InB₃N₂Sb₂ (P4̄m2)
functional: DFT-r2SCAN
crystal density: 6.111 g/cm³
⟨d_NN⟩: 2.030 angstrom
cell length a: 3.422 angstrom
c lattice constant: 9.718 angstrom
average N-site bond length (2 nearest neighbors): 1.877 angstrom